Simulation summary

| formula | symmetry | system | functional | calculated bandgap energy [eV] |
|---|---|---|---|---|
| Mn2B2Si | #65 | -0.8% equibiaxial strain in (001) | SCAN+rVV10 | 0.00 |